Simulation summary

CAM-B3LYP gives rhombohedral LaOF [R-3m] a calculated band gap of 9.10 eV.
GGA-PBEsol gives LaRhNiSi₂ [I-4m2] a density of electronic states g(E) within roughly 0.4 eV on either side of the Fermi level of 0.789 states/eV per atom.
PET-OMAD-S (machine-learned potential) gives BaPd₂InGe [P4/nmm] a second-order elastic constant C44 of 24.21 GPa, a Hill-averaged Poisson ratio of 0.374, an isotropic aggregate V_P of 3.607 km s⁻¹, a speed of sound (shear waves, polycrystal) of 1.617 km s⁻¹ and a θ_D from elastic constants of 194.1 K.
DFT-LDA gives the (10-10) surface of MgScGa [P-62m] (6.0 Å film) a calculated band gap of 0.00 eV.
GGA-PBEsol predicts that the (001) surface of V4Al5 [I4/mmm] (5.3 Å film) has a specific surface energy of 1.93 J/m².
rMS-RPBEl gives Ba₂Pt₃AuGa₄ [P-4m2] a density of electronic states g(E) within roughly 0.4 eV on either side of the Fermi level of 0.538 states/eV per atom.
r²SCAN predicts that Ba₂CaRuFe₂O₉ [P-3m1] has a calculated density of 6.093 g/cm3, an average nearest-neighbour interatomic distance of 2.113 Å, a lattice parameter along the a axis of 5.574 Å, a c of 6.801 Å, an average distance from Ba to its 12 nearest neighbors of 2.800 Å and an average distance from Ca to its 12 nearest neighbors of 2.752 Å.
MVS gives Hf_Al (6-fold site) in Pt₂Al₃ [P-3m1] (1 in 18) a density of electronic states g(E) within roughly 0.4 eV on either side of the Fermi level of 0.213 states/eV per atom.
HSE12s gives Ca_La in SrLaAuIn [F-43m] (1 in 8) a density of electronic states g(E) within roughly 0.4 eV on either side of the Fermi level of 0.592 states/eV per atom.
MS-B86bl gives the (1 0 0) surface of BaAg₄Sb₂ [P4₂/mnm] (12.7 Å film) a density of electronic states g(E) within roughly 0.2 eV on either side of the Fermi level of 0.278 states/eV per atom.
r²SCAN gives the (10-10) surface of Ti₃Co₂Au₃ [P-62m] (11.8 Å film) a vacuum work function of 4.08 eV.
r²SCAN predicts that InAl₅N₅As [Cm] has a volume of 12.7 Å³ per atom.
GGA-PBEsol predicts that neutral Pd_Te in TaPd₆Te [P4/mmm] (32-atom cell, from the pure elements) has a formation energy E_f of 0.16 eV.
HSE gives WTeO₆ [R-3] a strong optical absorption onset E_onset at 10 μm⁻¹ of 4.133 eV, a reflectance R at λ = 589 nm of 15.79 %, a real part of the complex refractive index at 589 nm of 2.319, an extinction coefficient k at 589 nm of 0.000, a real part of the complex refractive index at 193 nm of 1.628 and an extinction coefficient k at 193 nm of 1.168.
HSE gives Te substituting for Bi in SrCuBi [P-6m2] (1 in 8) a density of electronic states g(E) within roughly 0.4 eV on either side of the Fermi level of 0.220 states/eV per atom.
HSE gives neutral V_Sn in AgAlSnSe₄ [Imma] (28-atom cell, from the pure elements) (remark: doubtful: it includes the strain energy of another functional's geometry) a formation energy E_f of 4.97 eV.